Al₇BN₈ (Cm), tungsten interstitial defect, atomically ordered alloy
functional: HSE06
remark: this charge state isn't settled
distance from the W atom to its nearest neighbour, N (charge +5): 1.78 Å
distance from the W atom to its nearest neighbour, N (charge +4): 1.75 Å
distance from the W atom to its nearest neighbour, N (charge +2): 1.95 Å
distance from the W atom to its nearest neighbour, B (charge +1): 1.90 Å
distance from the W atom to its nearest neighbour, B (charge 0): 1.84 Å
distance from the W atom to its nearest neighbour, B (charge -1): 1.85 Å

vacancy-compensated Al-doped Pca2₁ HfO₂, Al on 12.5% of cation sites and vacancies on 3.12% of O sites, Hf₂₈Al₄O₆₂ SQS (one configuration), (001) film strained biaxially by -2%, collective polarization reversal with role reversal of polar and spacer layers
functional: r2SCAN+rVV10
remark: a more distorted form of the stress-free polar phase is lower
mean travel of the anions relative to the cations: 0.356 Å
effective charge of an anion over its travel: -2.02 e

2H-WSe₂, complex formed by chlorine at the selenium position and chlorine at the selenium position, 2H polytype, at the measured lattice, charge -1, C2v but nearly D3h symmetry, atom: the other of the defect's two Cl, with 3 W as neighbours
functional: r²SCAN
on-site force constant (stiffest axis, with all other atoms held): 6.58 eV/Å²
on-site force constant (middle axis, with all other atoms held): 5.38 eV/Å²
on-site force constant (softest axis, with all other atoms held): 4.67 eV/Å²

Nb_6 cluster on a 1T-PtSe₂ monolayer, most stable flat-lying geometry
functional: r2SCAN+rVV10
remark: the flat form isn't level
shortest Nb-Nb distance within the cluster: 2.41 Å
shortest distance to a surface Se atom: 2.43 Å
net Bader charge on the cluster: 2.95 e
net Hirshfeld spin moment on the cluster: 0.8 μB
adhesion energy against the free cluster frozen in this shape (positive if bound): 9.33 eV

amorphous In-Ga-Zn oxide (In:Ga:Zn = 3:1:1), Zn atom (with a share of the trapped electrons; neighbours O at 1.97, 2.00 and 2.04 Å; nearest metal In at 2.56 Å; 4.96 Å from the defect) at interstitial H (charge -1; as a hydroxyl; nearest metals Zn at 2.6 Å, In at 2.9 Å, In at 2.9 Å, Ga at 3.0 Å and In at 3.1 Å)
functional: HSE06 ΔSCF on r2SCAN geometries
remark: not checked against measurements; a learned potential made the glass; it may ionize in a larger cell; metals trap two of the electrons, and in HSE06 such forms are almost never as stable as charge +1; without the cell's charged background, about 0.2 eV higher per unit of positive charge
core-level Zn 2p binding-energy shift (relative to its element's mean in the defect-free film): -0.18 eV

Mn diffusion along the coincidence interface of Cu(111) with N-terminated WC-type TaN(0001), periodic interface cell with 4:3 surface cells, 30° between the lattices, TaN strain -0.6% × -0.6%
functional: RPBE
remark: the same calculation in r2SCAN missed its lab check; an idealized interface
segregation energy from its most stable site in bulk Cu (negative if bound): -0.85 eV

one Si atom on free-standing monolayer h-BN with a single B vacancy whose 3 rim atoms are replaced by O
functional: RPBE-D3(0) on r2SCAN+rVV10 geometries
remark: r2SCAN+rVV10 missed the one such barrier measured; bonds of the sheet break open; partly strain, at r2SCAN+rVV10's lattice constant
energy relative to the free atom (at the transition state for passing through): 1.29 eV
energy relative to an adatom on the pristine sheet (at the transition state for passing through): 1.95 eV

amorphous In-Ga-Zn oxide (In:Ga:Zn = 3:2:1), Ga atom (bonded to 4 O; 3.76 Å from the defect) at an O vacancy (charge 0; the missing O was bonded to 1 In and 2 Ga; nearest metals Ga at 1.5 Å, Ga at 1.7 Å, In at 2.7 Å, Ga at 3.3 Å and Zn at 3.6 Å)
functional: HSE06 on r2SCAN geometries
remark: such values missed their lab check; a learned potential made the glass
quadrupole coupling C_Q of ⁷¹Ga: 18.6 MHz

sublimation Pb2(hmds)2(OiPr)2(s) → Pb2(hmds)2(OiPr)2(g), P-1 phase, molecular solid, 1 formula unit in each primitive cell
functional: rev-vdW-DF2
remark: this method missed its lab check on differences between like compounds; this functional's sublimation energies depend on the pseudopotentials
static sublimation energy (no vibrations): 149.7 kJ/mol
sublimation enthalpy at 298 K: 147.4 kJ/mol
energy to separate the crystal into unrelaxed molecules: 158.4 kJ/mol
energy change of a free molecule on relaxing from its shape in the crystal: -8.7 kJ/mol

reaction Ir(EtCp)(cod)* + O* → Ir(cyclo[C(CH2CH2)CHCHCHCH])(cod)* + OH* on Ir(100), cod: 1,5-cyclooctadiene
functional: rev-vdW-DF2
remark: this method puts whole depositions too far uphill; an adsorbate's ring lies on the surface, and has nearly left its metal
reaction energy (each species adsorbed separately): -3.39 eV

Al₂O₃ (R-3c), cleavage along a (01-12) plane doped with Ca at Al sites, corundum-type structure, 2.05 Ca per nm² or 1 per 2 primitive cells of the plane, neutral cell, cut between atomic planes 1.35 Å apart, with O outermost on both sides
functional: HSE06 on r2SCAN geometries
remark: not checked against measurements; may depend on the slab's thickness
change in the relaxed work of separation per Ca atom (its segregation energy from the crystal to the new surface, negative if it embrittles): -3.06 eV
relative change in the relaxed work of separation (from the pure crystal's): -27.6 %
relaxed work of separation (both faces together): 2.63 J/m²

rutile TiO2 with 2 In for Ti and 1 O vacancy in 24 formula units, lowest arrangement found, stress-free, space group P1, the ideal rutile cell's axes a ≤ b, single domain at 0 K and fixed strain
functional: PBEsol
remark: the same calculation in r2SCAN+rVV10 missed its lab check; the rutile cell can't hold a distortion that may lower it; the cell is polar, so this may be a frozen ferroelectric's response; undoped rutile TiO2 comes out much too soft
permittivity between fields of ±1 MV/cm (along c): 251
polarization induced by 1 MV/cm (along c, in the stiffer sense): 19.92 μC/cm²
energy density stored at 1 MV/cm (along c, in the stiffer sense): 8.13 J/cm³
polarization induced by 1 MV/cm (along c, in the softer sense): 24.41 μC/cm²
energy density stored at 1 MV/cm (along c, in the softer sense): 9.31 J/cm³

NbC (Fm-3m), chlorine interstitial defect, alternative low-energy site, Cl kicks out a host C atom and occupies its site, coordinated by 6 Nb and 13 C, 0.10 Å from the nearest ideal C position, with host C displaced off-lattice
functional: r²SCAN
shortest Cl-Nb distance: 2.52 Å
shortest Cl-C distance: 2.94 Å

reaction ZrCpCl3(g) + 23/3 SiH2Cl2(g) → ZrSi2(s) + 17/3 SiCl2(g) + 5/2 C2H4(g) + 5/3 H2(g) + 7 HCl(g)
functional: optB88-vdW//rev-vdW-DF2
remark: this method missed its lab check, putting depositions too far uphill
electronic reaction energy: 14.71 eV
reaction free energy with each gas at 1 bar (200 °C): 8.97 eV
reaction free energy with each gas at 1 bar (300 °C): 7.82 eV
reaction free energy with each gas at 1 bar (400 °C): 6.68 eV

Ge(100)-(2×1), with one OH and one H on each dimer, and every OH on the same side of the row, reaction O-H* + Si2Cl6 → O-Si(SiCl3)Cl2* + HCl (first ligand exchange; SiCl3 = trichlorosilyl), 1.28 nm² cell
functional: r2SCAN+rVV10
remark: not checked against measurements
adsorption energy before reaction (negative if bound): -0.79 eV
reaction energy (from the separated reactants to the separated products): -0.65 eV
reaction energy (from the separated reactants to the adsorbed products, before desorption): -1.00 eV
desorption energy of the gaseous product: 0.35 eV

orthorhombic perovskite PbZrO₃ (Pbam), cerium at the zirconium position
functional: HSE06
remark: this charge state isn't settled
distance from the Ce atom to its nearest neighbour, O (charge -3): 2.27 Å
displacement of the Ce atom from the lattice site (charge -3): 0.18 Å

Re at an Cu site in a-Cu₅₀Zr₅₀, averaged over the different sites
functional: r²SCAN
remark: not checked against measurements; a learned potential made the glass; only 1 site gave a value; sites were chosen for an easy hop of the host's atom
binding energy to a neighbouring Cu vacancy (positive if they attract): 0.16 eV

low-density amorphous InGaZnO₄ (mass density 5.53 g/cm³) containing an O_i defect, where the defect of charge 0 is a peroxide species, first O coordinated to Ga at 1.87 Å and Zn at 1.95 Å, second to Zn at 1.96 and 2.19 Å
functional: HISS
remark: a learned potential made the glass; not checked against measurements, and a related check on crystals missed; one site in one model; includes a lasting rearrangement of the glass
transition level below conduction band (0/-2): 1.99 eV
transition level above valence band (0/-2): 1.57 eV

amorphous In-Zn oxide (In:Zn = 1:5), O atom (bonded to 2 In and 2 Zn; 3.54 Å from the defect) at interstitial H (charge -1; as H on metal; nearest metals Zn at 1.6 Å, Zn at 1.8 Å, Zn at 2.2 Å, Zn at 3.3 Å and Zn at 3.3 Å)
functional: LAK on r2SCAN geometries
remark: such values missed their lab check; a learned potential made the glass; usually not the lowest form at this charge; includes a lasting rearrangement of the glass
quadrupole coupling C_Q of ¹⁷O: -2.50 MHz

gaseous LaCl2(NHMe), name: dichloro(methylamido)lanthanum
functional: binary-encounter-Bethe (BEB) theory on G0W0 levels//ωB97X-D3(BJ)
remark: not checked against measurements
peak total electron-impact ionization cross section: 18.7 Å²
electron energy at the peak of the ionization cross section: 68 eV

oxygen interstitial close to the amorphous HfO₂/amorphous InGaZn₄O₇ interface, distance 0.1 Å into a-InGaZn₄O₇ from interface 2, bonding: 2 O (q = +2), 1 Ga + 1 Hf + 1 Zn (q = -2)
functional: r²SCAN
remark: one site in one model; a metastable level in HSE06; the glass itself may hold the carrier; not converged with the cell's size; the same calculation in HSE06 missed its lab check
transition level above valence band of amorphous InGaZn4O7 (+1/-2): 0.79 eV
transition level above valence band of amorphous InGaZn4O7 (-1/-2): 0.37 eV

gas-phase protonolysis TS for Nb(CH₃O)₂Cl₃ + CH₃OH → Nb(CH₃O)₃Cl₂ + HCl, S = 0 pathway
functional: ωB97X-D3(BJ)
magnitude of the imaginary frequency: 288 cm-1
total Hirshfeld charge on the first reactant's atoms: 0.05 e

reaction of aqueous HF with SiH(SiH₃)₂-H (a cluster model of silicon) that breaks the Si-H bond, associative pathway, 6 additional explicit waters, etchant concentration 1 mol/L
functional: LC-ωPBE-D3(BJ)/SMD//B3LYP-D4
remark: this method missed its lab check
Gibbs energy barrier at 25 °C (largest rise from the reactants or any minimum reached first): 87.0 kJ/mol
log10 of the Eyring rate per bond in s⁻¹ (25 °C, 1 mol/L of etchant): -2.4

Si(100)-(2×1), with one OH and one H on each dimer, and every OH on the same side of the row, reaction O-H* + O-Sn(NMe2)3* → (O)2Sn(NMe2)2* + HNMe2 (later ligand exchange; following O-H* + Sn(NMe2)4 → O-Sn(NMe2)3* + HNMe2; the grafted Sn is bonded to one O of the surface), 1.18 nm² cell
functional: r2SCAN+rVV10
zero-point correction to the activation barrier: 0.00 eV

amorphous SiO₂ surface with 4.1 OH groups per nm², band of the symmetric Si-C stretch of CH3 bonded to Si (mixed with the motion of the slab's own bonds; symmetric Si-O stretch of O bonded to two Si; one mode per cell) at the reacting site after the step O-H* + SiMe3(NMe2) → O-SiMe2(NMe2)* + CH4, 1.5 nm² surface cell
functional: PBEsol
remark: such values missed their lab check in r2SCAN+rVV10; one small patch, and a learned potential made the glass; the product may have lower forms; less sure, as it couples to atoms that were held
harmonic wavenumber: 705 cm-1

PH3 adsorbed on GaN(10-10), with one F on each top Ga and one H on each top N, coverage 1.01 per nm², intact
functional: rev-vdW-DF2//r2SCAN+rVV10
remark: not checked against measurements
adsorption energy (negative if bound): -0.38 eV

reaction Rh(CH2CHCH2)(CO)2* → Rh(CH2CHCH)(CO)2* + H* on Si-terminated MnP-type RhSi(011) (axes b < a < c) precovered with 12.6 H per nm², supercell area of 1.58 nm²
functional: harmonic transition-state theory on rev-vdW-DF2
remark: this method missed its lab check on clean surfaces' barriers; the layer rearranges into a higher form than its reference, and a lower one may exist; may be too fast, as any rise to the separated fragments isn't counted
log10 of the forward rate constant in s⁻¹ (200 °C): -5.3
log10 of the forward rate constant in s⁻¹ (300 °C): -1.9
log10 of the forward rate constant in s⁻¹ (400 °C): 0.5
log10 of the reaction probability per collision from the gas (300 °C, if the layer doesn't block it): -8.2

amorphous Ga-Zn-O with Ga:Zn = 1:5, O atom (bonded to 4 Zn; 3.05 Å from the defect) at an O vacancy (charge 0; the missing O was bonded to 5 Zn; nearest metals Zn at 1.9 Å, Zn at 2.0 Å, Zn at 2.1 Å, Zn at 2.4 Å and Zn at 2.6 Å)
functional: r²SCAN
remark: such values missed their lab check; a learned potential made the glass
quadrupole coupling C_Q of ¹⁷O: -2.69 MHz
field-gradient asymmetry η: 0.72

rutile (TiO₂), oxygen vacancy defect, spin state with total moment 0 μB for defect charge +2 and 1 μB for defect charge +1
functional: HSE06
remark: depends on the cell's size; the host also self-traps holes; such energies were too low in their lab check
vertical emission energy if radiative (hole capture at charge +1): 2.14 eV

amorphous indium gallium zinc oxide (In:Ga:Zn = 4:2:3 in atomic ratio) with interstitial oxygen, at a site where it rests at charge 0 as a peroxide ion, with O bonded to In at 2.14 Å, In at 2.25 Å, In at 2.34 Å, and O bonded to In at 2.15 Å, Fermi level at the conduction band minimum, against ½O2
functional: HSE06 (relaxed in HSE06)
remark: a learned potential made the glass; not checked against measurements, and a related check on crystals missed; one site in one model
formation energy (charge 0): 0.94 eV
formation energy (charge -1): 0.68 eV

Al(CH₃)Cl on the (001) face of Al/Cu-terminated η2-CuAl in the b < c < a setting
functional: RPBE//rev-vdW-DF2
remark: the same calculation in rev-vdW-DF2 missed its lab check
formation energy (against Al(s), CH4(g), HCl(g) and H2(g)): -0.97 eV

gas-phase dissociative electron attachment e⁻ + Ti(MeCp)H3 → Ti(MeCp)H2⁻ + H
functional: PBE0-D3(BJ)//ωB97X-D3(BJ)
remark: not checked against measurements
thermochemical threshold energy at 0 K: 1.37 eV